Calculated properties

Crystal; Case; Theory; Remark; Result
surface reaction SiH2I2(ad) → SiH2I(ad) + I(ad) on the Si termination of C54-TiSi2(111) in the presence of 10.3 preadsorbed Cl atoms per nm²; lateral cell area: 1.36 nm²; r²SCAN+rVV10//rev-vdW-DF2; "the same calculation in rev-vdW-DF2 missed its lab check on clean surfaces' barriers; the surface itself rearranges; the layer rearranges into a lower form than its reference; the layer has a lower arrangement that the search missed; the barrier may be too high, as the path starts above the reactants' lowest state; counts from the reactant's rearranged layer; the top may be too high, as its layer is in a higher form than the reactant's; may include a further rebuilding of the surface; no saddle was found on the path"; proposed-path barrier height above the adsorbed initial state 2.57 eV
reaction Al(CH3)2Cl* → Al(CH3)2* + Cl* on Al-terminated γ-TiAl(110) precovered with 3.7 CH3CH(CH3)O per nm²; lateral cell area: 1.37 nm²; optB88-vdW//rev-vdW-DF2; "the same calculation in rev-vdW-DF2 missed its lab check on clean surfaces' barriers; an adsorbed state may be short-lived; the layer rearranges into a higher form than its reference, and a lower one may exist; the search may have missed a lower arrangement of the layer; no saddle, as the path falls straight to the products"; proposed-path barrier height above the adsorbed initial state 0.24 eV
SiH2Br2(ads) → SiHBr2(ads) + H(ads) on Si-terminated Mo5Si3(110); -; r²SCAN+rVV10//rev-vdW-DF2; "the same calculation in rev-vdW-DF2 missed its lab check; it probably has a faster way to split; no saddle was found on the path"; "proposed-path barrier height above the adsorbed initial state 0.00 eV; maximum energy along the proposed reaction path, relative to the gas-phase reactant -1.59 eV"
the reaction SiH4* → SiH3* + H* on Ni-terminated δ-Ni2Si(100) (axes b < a < c) precovered with 2.9 CH2CHCH2 per nm²; 1.05 nm² cell; optB88-vdW//rev-vdW-DF2; "the same calculation in rev-vdW-DF2 missed its lab check on clean surfaces' barriers; the layer rearranges into a higher form than its reference, and a lower one may exist; no saddle was found on the path"; "proposed-path barrier height above the adsorbed initial state 0.04 eV; E_max(proposed path) − E(separately adsorbed products) 0.12 eV; maximum energy along the proposed reaction path, relative to the gas-phase reactant -1.13 eV; coverage-induced shift of the proposed path's energy maximum (vs. clean surface, gas-phase reference) 0.33 eV"
reaction AlH3(N(CH3)3)* → AlH3* + N(CH3)3* on Al-terminated θ-CuAl2(001) precovered with 2.2 hfac per nm²; 1.83 nm² cell, hfac: hexafluoroacetylacetonate; r²SCAN+rVV10//rev-vdW-DF2; "the same calculation in rev-vdW-DF2 missed its lab check on clean surfaces' barriers; the surface itself rearranges; the layer rearranges into a lower form than its reference; the layer has a lower arrangement that the search missed; counts from the reactant's rearranged layer; the search may have missed a lower arrangement of the layer; no saddle, and the path may rise further"; proposed-path barrier height above the adsorbed initial state 1.11 eV
AlI3* → AlI2* + I*, Al/Ni-terminated NiAl(110), 3.0 Me-amd nm⁻² precoverage; 1.64 nm² cell, Me-amd: N,N'-dimethylacetamidinate; r²SCAN+rVV10//rev-vdW-DF2; "the same calculation in rev-vdW-DF2 missed its lab check on clean surfaces' barriers; a pose with a barely broken bond is lower; an adsorbed state may be short-lived; it may split as it lands; no saddle, as the path falls straight to the products; the top lies below the separated reactants or products"; proposed-path barrier height above the adsorbed initial state -0.20 eV
the reaction Ti(NH2)(HI)I2* → Ti(NH2)I2* + HI* on N/Ti-terminated TiN(100); -; optB88-vdW//rev-vdW-DF2; "the same calculation in rev-vdW-DF2 missed its lab check; a bond is so stretched that an adsorbate may be little more than its pieces; no saddle was found on the path; the top lies below the separated reactants or products"; proposed-path barrier height above the adsorbed initial state 0.03 eV
SiH2OC(CF3)(CHC(CF3)(O))* → SiHOC(CF3)(CHC(CF3)(O))* + H* on Ir(100); -; r²SCAN+rVV10//rev-vdW-DF2; "the same calculation in rev-vdW-DF2 missed its lab check; no saddle was found on the path"; proposed-path barrier height above the adsorbed initial state 0.14 eV
Al(CH3)2Cl* dissociation to Al(CH3)Cl* and CH3* on the Al-terminated Al3Ta(110) surface at a precoverage of 17.9 Ta nm⁻²; lateral cell area: 1.4 nm²; rev-vdW-DF2; "this method missed its lab check on clean surfaces' barriers; a bond is so stretched that an adsorbate may be little more than its pieces; an adsorbed state may be short-lived; it may split as it lands; no saddle, as the path falls straight to the products; further bonds break past the saddle"; proposed-path barrier height above the adsorbed initial state 0.02 eV
reaction Al(MeCp)(CH3)2* → Al(CH3)2* + (MeCp)* on Al-terminated D023-ZrAl3(110); -; optB88-vdW//rev-vdW-DF2; "the same calculation in rev-vdW-DF2 missed its lab check; no saddle, as the path falls straight to the products"; "proposed-path barrier height above the adsorbed initial state 0.08 eV; maximum energy along the proposed reaction path, relative to the gas-phase reactant -1.47 eV"
reaction Co(tmeda)* → Co* + tmeda* on Si-terminated CoSi2(111) precovered with 2.7 Co per nm²; 1.12 nm² cell, tmeda: tetramethylethylenediamine; optB88-vdW//rev-vdW-DF2; "the same calculation in rev-vdW-DF2 missed its lab check on clean surfaces' barriers; the barrier may be far too high, as the path may not begin at the reactant's lowest pose; the barrier may be far too high, as the top wasn't joined to the reactant; no saddle, as the path falls straight to the products"; "proposed-path barrier height above the adsorbed initial state 0.97 eV; E_max(proposed path) − E(separately adsorbed products) 0.92 eV"
Cl loss from adsorbed Al(CH3)2Cl to give Al(CH3)2* and Cl* on the Al/Sc termination of Al3Sc(111) in the presence of preadsorbed Sc (10.3 atoms nm⁻²); lateral cell area: 1.16 nm²; optB88-vdW//rev-vdW-DF2; "the same calculation in rev-vdW-DF2 missed its lab check on clean surfaces' barriers; the surface itself rearranges; the program warned about an electronic state; an adsorbed state may be short-lived; it may split as it lands; no saddle was found on the path"; proposed-path barrier height above the adsorbed initial state 0.16 eV
dissociation of adsorbed SiHBr2 into SiHBr* and Br* on Si-terminated t-WSi2(112) (tetragonal); -; optB88-vdW//rev-vdW-DF2; "the same calculation in rev-vdW-DF2 missed its lab check; no saddle, as the path falls straight to the products"; proposed-path barrier height above the adsorbed initial state 0.22 eV
step Mo(PF3)3* → Mo(PF3)2* + PF3* on the tetragonal polymorph of MoSi2, (110) facet, Mo/Si-terminated; -; r²SCAN+rVV10//rev-vdW-DF2; "the same calculation in rev-vdW-DF2 missed its lab check; a ligand is bound by another atom than usual; no saddle, and the path may rise further; the top lies below the separated reactants or products"; proposed-path barrier height above the adsorbed initial state 0.14 eV